First-principles data

amorphous In-Ga-O with In:Ga = 3:1, Ga atom (with a share of the trapped electrons; neighbours O at 1.89, 1.91, 2.05 and 2.10 Å; nearest metal In at 3.05 Å; 1.62 Å from the defect) at an O vacancy (charge 0; the missing O was bonded to 3 In and 1 Ga; nearest metals Ga at 1.6 Å, In at 2.0 Å, In at 2.3 Å, In at 2.7 Å and Ga at 3.4 Å); HSE06 on r2SCAN geometries (remark: such values missed their lab check; a learned potential made the glass; it may ionize in a larger cell); quadrupole coupling C_Q of ⁷¹Ga -16.0 MHz; field-gradient asymmetry η 0.29
amorphous Ga-Zn-O with Ga:Zn = 5:1, Ga atom (bonded to 4 O at 1.80 to 1.97 Å), defect-free, quenched sample 7; LAK on r2SCAN geometries (remark: such values missed their lab check; a learned potential made the glass); quadrupole coupling C_Q of ⁷¹Ga 24.0 MHz
amorphous Ga-Zn oxide (Ga:Zn = 2:1), Ga atom (bonded to 4 O at 1.83 to 1.87 Å), defect-free, quenched sample 7; r2SCAN with semicore states (remark: such values missed their lab check; a learned potential made the glass); quadrupole coupling C_Q of ⁷¹Ga -14.0 MHz
non-crystalline In–Ga–Zn oxide with [In]:[Ga]:[Zn] = 5:1:3, Ga atom (bonded to 4 O; 3.65 Å from the defect) at an O vacancy holding one H (charge -1; as H on metal; the missing O was bonded to 2 In and 2 Zn; nearest metals Zn at 1.7 Å, Zn at 2.0 Å, In at 2.3 Å, In at 2.4 Å and Ga at 3.5 Å); DFT-r2SCAN (remark: such values missed their lab check; a learned potential made the glass; it may ionize in a larger cell; metals trap two of the electrons, and in HSE06 such forms are almost never as stable as charge +1); quadrupole coupling C_Q of ⁷¹Ga -6.8 MHz; field-gradient asymmetry η 0.23
glassy Ga2O3, Ga atom (bonded to 5 O; 3.52 Å from the defect) at interstitial H (charge -1; as H on metal; nearest metals Ga at 1.6 Å, Ga at 2.3 Å, Ga at 3.0 Å, Ga at 3.1 Å and Ga at 3.2 Å); LAK on r2SCAN geometries (remark: such values missed their lab check; a learned potential made the glass; usually not the lowest form at this charge); quadrupole coupling C_Q of ⁷¹Ga -25.1 MHz
amorphous Ga-Zn-O with Ga:Zn = 1:1, Ga atom (bonded to 5 O at 1.83 to 2.22 Å), defect-free, quenched sample 7; LAK on r2SCAN geometries (remark: such values missed their lab check; a learned potential made the glass); quadrupole coupling C_Q of ⁷¹Ga 23.3 MHz
amorphous In-Ga-O with In:Ga = 1:5, Ga atom (bonded to 5 O at 1.82 to 2.26 Å), defect-free, quenched sample 7; LAK on r2SCAN geometries (remark: such values missed their lab check; a learned potential made the glass); quadrupole coupling C_Q of ⁷¹Ga 29.1 MHz
amorphous In-Ga-O with In:Ga = 1:2, Ga atom (with a share of the trapped electrons; neighbours O at 1.86, 1.88 and 1.90 Å; nearest metal In at 2.50 Å; 2.56 Å from the defect) at interstitial H (charge -1; as a hydroxyl; nearest metals Ga at 2.3 Å, Ga at 2.4 Å, Ga at 2.6 Å, Ga at 3.0 Å and In at 3.3 Å); HSE06 on r2SCAN geometries (remark: such values missed their lab check; a learned potential made the glass; metals trap two of the electrons, and in HSE06 such forms are almost never as stable as charge +1); quadrupole coupling C_Q of ⁷¹Ga 14.2 MHz; field-gradient asymmetry η 0.80
amorphous InGaZnO4 of low density (5.53 g/cm³), Ga atom (bonded to 4 O; 3.70 Å from the defect) at an O vacancy with one H 2.7 Å away (charge -1; as H on metal; the missing O was bonded to 2 In and 1 Zn; the metals nearest to the vacant site are Zn at 1.7 Å, In at 1.7 Å, In at 2.3 Å, Zn at 3.2 Å and In at 3.3 Å); LAK on r2SCAN geometries (remark: such values missed their lab check; a learned potential made the glass; metals trap two of the electrons, and in HSE06 such forms are almost never as stable as charge +1); quadrupole coupling C_Q of ⁷¹Ga -17.6 MHz
non-crystalline In–Ga–Zn oxide with [In]:[Ga]:[Zn] = 2:3:1, Ga atom (bonded to 4 O; 3.81 Å from the defect) at an O vacancy holding one H (charge +1; as H on metal; the missing O was bonded to 2 Ga and 1 Zn; nearest metals Ga at 1.7 Å, Zn at 2.2 Å, Ga at 2.2 Å, Zn at 2.8 Å and Ga at 3.2 Å); HSE06 on r2SCAN geometries (remark: such values missed their lab check; a learned potential made the glass; includes a lasting rearrangement of the glass); quadrupole coupling C_Q of ⁷¹Ga 21.6 MHz
amorphous In-Ga oxide (In:Ga = 1:1), Ga atom (neighbours O at 1.82, 1.91, 1.94 and 2.03 Å; H at 1.62 Å; nearest metal Ga at 2.99 Å; 1.62 Å from the defect) at interstitial H (charge -1; as H on metal; nearest metals Ga at 1.6 Å, In at 2.0 Å, Ga at 2.7 Å, In at 2.7 Å and Ga at 3.3 Å); DFT-r2SCAN (remark: such values missed their lab check; a learned potential made the glass; usually not the lowest form at this charge); quadrupole coupling C_Q of ⁷¹Ga -10.4 MHz; field-gradient asymmetry η 0.33
non-crystalline In–Ga–Zn oxide with [In]:[Ga]:[Zn] = 1:4:1, Ga atom (bonded to 4 O; to 5 O without the defect; 3.47 Å from the defect) at interstitial H (charge -1; as a hydroxyl; nearest metals Ga at 2.4 Å, Ga at 2.6 Å, Zn at 2.7 Å, Ga at 2.8 Å and In at 3.0 Å); HSE06 on r2SCAN geometries (remark: such values missed their lab check; a learned potential made the glass; it may ionize in a larger cell; metals trap two of the electrons, and in HSE06 such forms are almost never as stable as charge +1); quadrupole coupling C_Q of ⁷¹Ga 23.1 MHz